Computed values

thermal ALD of NiAl on Al/Ni-terminated NiAl(110) from NiCp(NO), then AlH3(N(CH3)3), doses: 10 Pa for 2 s then 100 Pa for 10 s, with 5 s purges | a mean-field microkinetic model on r2SCAN+rVV10//rev-vdW-DF2 (worse than guessing on published processes) (remark: this model missed its lab check; the model has no sink for the precursor's carbon, so any that stays limits growth; saturation is unsure, as dense layers rebuild the surface; the cycles deposit an excess of the co-reactant's metal, with solid AlN favoured; the co-reactant alone keeps depositing its own metal) | net growth per cycle of aluminum at a deposition temperature of 200 °C: 290 atoms/nm² | net growth per cycle of nickel at a deposition temperature of 200 °C: 0.00 atoms/nm² | net growth per cycle of aluminum at a deposition temperature of 300 °C: 43000 atoms/nm² | net growth per cycle of nickel at a deposition temperature of 300 °C: 0.076 atoms/nm²
thermal ALD of Al3Ti on Al-terminated Al3Ti(110) from Ti(N(CH3)2)3Cp, then Al(CH3)2Cl, then H2, doses: 10 Pa for 2 s then 100 Pa for 10 s then 100 Pa for 10 s, with 5 s purges | a mean-field microkinetic model on r2SCAN+rVV10//rev-vdW-DF2 (worse than guessing on published processes) (remark: this model missed its lab check; the model has no sink for the precursor's carbon, so any that stays limits growth; saturation is unsure, as dense layers rebuild the surface; no growth of Al3Ti, with solid TiC favoured; that may be false, as this functional puts deposition too far uphill) | net growth per cycle of aluminum at a deposition temperature of 100 °C: 0.00 atoms/nm² | net growth per cycle of titanium at a deposition temperature of 100 °C: 0.00 atoms/nm²
thermal ALD of RhAl on Al/Rh-terminated RhAl(110) from Rh(Me-amd)(CO)2, then Al(C2H5)3, doses: 10 Pa for 2 s then 100 Pa for 10 s, with 5 s purges, Me-amd: N,N'-dimethylacetamidinate | a mean-field microkinetic model on rev-vdW-DF2 (worse than guessing on published processes) (remark: this model missed its lab check; growth from the precursor alone may be false; the precursor already loosens a ligand as it lands; the model has no sink for the precursor's carbon, so any that stays limits growth; by-products leave only because the model's crowding weakens their binding; unlimited, CVD-like growth from an endless supply of gas, off the film's composition, with solid C favoured) | net growth per cycle of aluminum at a deposition temperature of 400 °C: 8500 atoms/nm² | net growth per cycle of rhodium at a deposition temperature of 400 °C: 52000 atoms/nm²
thermal ALD recipe for RuAl that doses RuO4 and then AlH3(N(CH3)3) onto the Al-terminated RuAl(100) substrate, doses: 10 Pa for 2 s then 100 Pa for 10 s, with 5 s purges | a mean-field microkinetic model on optB88-vdW//rev-vdW-DF2 (worse than guessing on published processes) (remark: this model missed its lab check; saturation is unsure, as dense layers rebuild the surface; no growth of RuAl, with solid Al2O3 favoured; that may be false, as this functional puts deposition too far uphill; the co-reactant alone keeps depositing its own metal) | net growth per cycle of aluminum at a deposition temperature of 200 °C: 0.00 atoms/nm² | net growth per cycle of ruthenium at a deposition temperature of 200 °C: 0.00 atoms/nm² | net growth per cycle of aluminum at a deposition temperature of 300 °C: 0.00 atoms/nm² | net growth per cycle of ruthenium at a deposition temperature of 300 °C: 0.00 atoms/nm² | net growth per cycle of aluminum at a deposition temperature of 400 °C: 0.00 atoms/nm² | net growth per cycle of ruthenium at a deposition temperature of 400 °C: 0.00 atoms/nm²